Computed values

- tetragonal dihafnium silicide (I4/mcm), vacancy-mediated Hf self-diffusion jump, 3.3 Å jump with fractional vector -0.31, 0, -0.5: RPBE (remark: not checked against measurements) energy barrier Eb 3.01 eV
- cubic boron nitride (F-43m), O–vacancy complex (O_N–v_B), in its lowest form at each charge: DFT-r2SCAN (remark: not checked against measurements) lowest principal value of the defect elastic dipole, q = -2, Fermi energy at the valence-band maximum (expansion positive) 3.7 eV, middle principal elastic dipole moment at charge -2, Fermi level at VBM (sign convention: positive expands the crystal) 5.5 eV, largest elastic dipole eigenvalue at charge -2, Fermi energy at the valence-band maximum (positive if the lattice expands) 5.5 eV
- protolytic elimination of HF from MoOF4 + HI to form MoOF3I in the gas phase: ωB97X-D3(BJ) entropy of activation at 298 K and 1 bar (singlet pathway, from separated reactants) -141.6 J/(mol K), zero-point energy correction to the activation enthalpy from separated reactants (singlet pathway) 0.5 kJ mol⁻¹
- hydrogen interstitial (H_i) in amorphous In-Zn oxide with In:Zn = 2:1, charge -1, as a hydroxyl whose O is bonded to Zn at 1.98 Å, Zn at 2.22 Å, In at 2.28 Å, with the next O 1.79 Å from H: DFT-r2SCAN (remark: a learned potential made the glass; this method's wavenumbers just missed their lab check) ω(O-H), harmonic stretch 3257 cm⁻¹, d_O-H 0.990 Å, QB(H) 0.58 e
- layer of adsorbed CH3O on Si-terminated hexagonal MoSi2(10-11), 1.07 nm² cell: rev-vdW-DF2 (remark: not checked against measurements; the surface itself rearranges; may be far too high, as forms that rebuild the surface were set aside) adlayer formation energy per adsorbate at 11.2 nm⁻², from CH4(g), H2O(g) and H2(g) 0.34 eV, adlayer formation energy per adsorbate at 12.2 nm⁻², from CH4(g), H2O(g) and H2(g) 0.46 eV, adlayer formation energy per adsorbate at 14.1 nm⁻², from CH4(g), H2O(g) and H2(g) 0.70 eV
- (-111)-oriented monoclinic ZrO2 after surface hydroxylation (4.5 × 10¹⁴ OH/cm² in bridging sites), surface O atom (bonded to 2 H and Zr; donating an H bond to Br; 1.0 Å above the adsorbate-free surface's top heavy atom) beside reacted HBr (split into Br (on Zr) and H (on O)), coverage 0.75 per nm²: PBEsol ΔSCF on r2SCAN+rVV10 geometries (remark: its lab check passed, but had no case like this; other products may be lower) O 1s XPS peak position on a binding-energy scale zeroed at the adsorbate-free surface's vacuum level and calibrated with one measured line 538.28 eV, O 1s BE shift from the substrate signal 3.45 eV
- HfO2(-111) (monoclinic, chlorinated surface, 9.2 Cl/nm²), ligand transfer Cl* + BBr3 → Br* + BClBr2, which hands Br to a top Hf atom (originally bonded to 4 O and 3 Cl), 1.31 nm² cell: r2SCAN+rVV10 (remark: a far lower form of the product probably exists; includes the strain of a crowded layer) ΔE_ZPE for the reaction, from isolated reactants to isolated products 0.00 eV
- gas-phase reaction Ca(Me-amd)2 + H2O → Ca(OH)(Me-amd) + HMe-amd, Me-amd: N,N'-dimethylacetamidinato: transition-state theory on CCSD(T)//PBE0-D3(BJ) (remark: not checked against measurements; the saddle lies below the separated products; the reactants first form a complex; the barrier from the reactants' complex may be much higher) log10 k_eff (s⁻¹) per molecule at 100 Pa co-reactant pressure and 200 °C 3.8, log10 k_eff (s⁻¹) per molecule at 100 Pa co-reactant pressure and 300 °C 4.8, log10 k_eff (s⁻¹) per molecule at 100 Pa co-reactant pressure and 400 °C 5.4
- gas-phase DEA reaction CO(OH)2 + e⁻ → HOCO2⁻ + H, parent molecule: carbonic acid: PBE0-D3(BJ)//ωB97X-D3(BJ) (remark: not checked against measurements) thermochemical threshold at 0 K 1.02 eV
- bare Cu(111), reaction HfCp(NMe2)3 → C11H22HfN3* + H* (by C-H scission; HfCp(NMe2)3 = (cyclopentadienyl)tris(dimethylamido)hafnium) at a full inhibitor layer of hexanethiol (bound by HexSH → C6H13S* + ½ H2; 6.1 per nm²), 1.48 nm² cell, gas at 10 Pa: transition-state theory on optB88-vdW//r2SCAN+rVV10 (remark: not checked against measurements; a surface atom is drawn up, over an unknown barrier; from a constrained structure, not a true saddle; its electronic state is in doubt; with estimated vibrations) lg(k/s⁻¹) for the reaction starting from the adsorbed state, 250 °C -30.2
- AlMe2Cl adsorbed on β-Si3N4(0001) with 6.0 F and 6.0 NH per nm², coverage 0.67 per nm², intact: HSE06-D3//r2SCAN+rVV10 (remark: not checked against measurements; counts from the monomer, though the vapour can be largely dimers) E_slab+ads − E_slab − E_ads,free -0.97 eV
- 2-atom Ru cluster on TiN(111), with a full layer of O in the places of the next N, and H on one O in three, lowest flat-lying form: r2SCAN+rVV10 (remark: an idealized termination) d_min(Ru-Ru) in the cluster 2.17 Å, shortest distance to a surface O atom 2.04 Å, net Bader charge of the cluster 0.49 e, cluster-projected net spin moment, Hirshfeld scheme 4.9 μ_B, metal–support adhesion energy of the whole cluster, with the free cluster held in its adsorbed shape (positive if bound) 2.16 eV
- InGaZnO4 in the amorphous state, Zn atom (bonded to 4 O; 3.10 Å from the defect) at interstitial H (charge -1; as a hydroxyl; nearest metals Zn at 2.2 Å, Zn at 2.4 Å, In at 2.8 Å, Ga at 2.9 Å and Zn at 3.1 Å): DFT-r2SCAN (remark: not checked against measurements; a learned potential made the glass; metals trap two of the electrons, and in HSE06 such forms are almost never as stable as charge +1; includes a lasting rearrangement of the glass; without the cell's charged background, about 0.2 eV higher per unit of positive charge; with the core hole its sign may differ) initial-state zinc 1s core-electron binding energy minus its mean value in the film without defects 0.33 eV, initial-state Zn 1s core-level shift (CLS) from the same atom's binding energy in the pristine structure 0.12 eV
- one Li atom on a free-standing pristine ZrS2 monolayer with the octahedral 1T structure: RPBE on r2SCAN+rVV10 geometries (remark: the same calculation in r2SCAN+rVV10 missed its lab check; may not be converged) saddle-point energy for permeation relative to the free atom 0.46 eV
- Mo(110)/a-SiO2/Mo(110) stack with 1.8 extra O atoms per nm², Mo atom (bonded to 1 O at 2.31 Å, 10 Mo at 2.56 to 3.30 Å and 1 Si at 2.80 Å; 3.9 Å from the defect's centre; 0.3 Å outside the electrode's outer plane) at Cl on O's site (2.0 Å into the amorphous SiO2 from the electrode's outer plane) in a stack: PBEsol ΔSCF on r2SCAN geometries (remark: atoms' shifts narrowly missed their lab check; one small model of the interface; the stack has a lower, rebuilt form; includes a wider rearrangement of the stack; atoms move off their sites) Mo 3d5/2 XPS peak position in binding energy (EF = 0, calibrated to one measured peak) 228.17 eV, ΔBE of Mo 3d (reference: mean line inside the electrode, defect absent) 0.04 eV, initial-state contribution to the Mo 3d core-level shift relative to the mean line position inside the electrode without the defect 0.18 eV, final-state shift ΔE_final(Mo 3d) from the defect-free electrode-interior average -0.14 eV
- quartz (silica) (P3221), vacancy–H complex (v_O–H_i), charge 0, spin 1/2, about C1 symmetry, nucleus: O with 2 Si at 1.61 Å, 2.94 Å from the atom with the most spin: DFT-HSE06 (remark: this charge is never the stable one) ¹⁷O Fermi contact term -59.3 MHz, oxygen-17 anisotropic hyperfine constant b, defined by A∥ = a + 2b -6.99 MHz, ¹⁷O nuclear quadrupole coupling e²Qq/h -5.59 MHz, quadrupole asymmetry parameter 0.13, net unpaired spin inside the atomic Voronoi polyhedron 0.080 electrons, atomic s spin population ρs (PAW sphere) 0.007 electrons
- CHOH* dissociation into CH* and OH* on Mo(110): r2SCAN+rVV10//rev-vdW-DF2 (remark: not checked against measurements) reaction energy for separately adsorbed reactants and products -2.42 eV
- silicon-I, Pt–C complex (Pt_Si–C_i), charge -1, spin 1/2, about Cs symmetry, nucleus: Si with 4 Si at 2.34 to 2.36 Å, 3.24 Å from the atom with the most spin, mean of 2 alike: r2SCAN on HSE06 geometries net unpaired spin inside the atomic Voronoi polyhedron 0.033 electrons
- dissociation of adsorbed cyclo[CH(SiI3)CHCHCHCH] into cyclo[CH(SiI2)CHCHCHCH]* and I* on Co/Si-terminated CoSi(100): r2SCAN+rVV10//rev-vdW-DF2 (remark: the same calculation in rev-vdW-DF2 missed its lab check; the barrier may be too low, as DFT didn't follow the whole path; the slab's lower magnetic state isn't used) activation energy from the adsorbed reactant 0.34 eV, transition-state energy referenced to the vapor-phase reactant -2.20 eV
- oxidation of the Ge–Si bond in the SiGe cluster model GeF3-SiH3 by H2O2 in aqueous solution, 3 further explicit waters, etchant at 1 mol/L, multistep oxidation: ωB97M-V/SMD//B3LYP-D4 (remark: this method missed its lab check; no saddle was found, so a constrained structure stands in for it) Gibbs energy of the first transition state relative to the separated reactants (Si-O forms, Ge-Si breaks and 2 H transfers, 25 °C) 27.8 kJ/mol
- V_O with added N near the a-Al2O3/a-InGa3Zn2O8 interface, 0.8 Å into the amorphous InGa3Zn2O8 from interface 2: HISS (remark: one site in one model; a lower structure may be missing; not checked against measurements) dissociation energy for release of a free N atom, EF = E_CBM of a-InGa3Zn2O8 4.66 eV
- 2H-molybdenum disulfide (P63/mmc), interstitial Ta atom (Ta_i): r2SCAN+rVV10 distance between Ta and its nearest neighbor S in the +3 charge state 2.45 Å, distance between Ta and its nearest neighbor S in the +2 charge state 2.47 Å
- amorphous-phase W36Si54N10, melt-quenched: DFT-PBEsol (remark: a learned potential made the glass) separation of the closest pair of N atoms 2.45 Å, shortest N–W distance 1.93 Å, shortest N–Si distance 1.69 Å, separation of the closest pair of W atoms 2.55 Å, shortest W–Si distance 2.37 Å, separation of the closest pair of Si atoms 2.30 Å
- OSiO(ads) on RuAl(100) with Al termination: optB88-vdW//rev-vdW-DF2 (remark: the same calculation in rev-vdW-DF2 missed its lab check) formation energy relative to H2O(g), SiH4(g) and H2(g) -3.55 eV